crystal & symmetry & case & method & remark & substitution energy [eV] \\
\hline
Mo₃InTe₃ & P6₃/m & Pb substituting for In, 1 of 4 replaced & r2SCAN+rVV10 & doubtful: it includes the strain energy of another functional's geometry & 0.50 \\
RuIr3Ni2Si3 & P3m1 & Al substituting for Ir (next to 3 Ni, 1 Ru and 6 Si), 1 in 12 & DFT (PBEsol) & - & 0.63 \\
khatyrkite (Al₂Cu) & - & Li substituting for Cu, 1 of 8 replaced & MACE-MPA-0 (machine-learned potential) & - & 0.54 \\
CdHgS₂ & R3m & P substituting for S (next to 3 Cd and 1 Hg), 1 of 14 replaced & MACE-MPA-0 (machine-learned potential) & - & 1.27 \\
NiFeSb & R3m & Co substituting for Ni, 1 in 8 & vdW-DF & doubtful: it includes the strain energy of another functional's geometry & 0.08 \\
Sn₄Ge₂Se₃Te₃ & Pm & Sb substituting for Te (site 1 of 3), 1 of 6 replaced & r2SCAN+rVV10 & doubtful: it includes the strain energy of another functional's geometry & 0.56 \\
β-AgMgSb & - & Se substituting for Sb, 1 of 8 replaced & PET-OMat-S (machine-learned potential) & - & -0.81 \\
Cd₂SeTe & P3m1 & Sb substituting for Te, 1 of 9 replaced & DFT (LDA) & - & 1.44 \\
cementite-type Pd₃P & - & S substituting for P, 1 of 8 replaced & DFT (r2SCAN) & - & 1.26 \\
BiSbSe₂Te & R3m & Br substituting for Te, 1 of 7 replaced & r2SCAN+D4 & doubtful: it includes the strain energy of another functional's geometry & -0.05 \\
Ge₂InSbSe₅ & P3m1 & Pb substituting for Sb, 1 of 4 replaced & DFT (LDA) & doubtful: it includes the strain energy of another functional's geometry & -0.82 \\
Pb₃Sn₂S₅ & C2/m & Se substituting for S (site 1 of 3), 1 of 15 replaced & PET-OMat-S (machine-learned potential) & - & 0.00 \\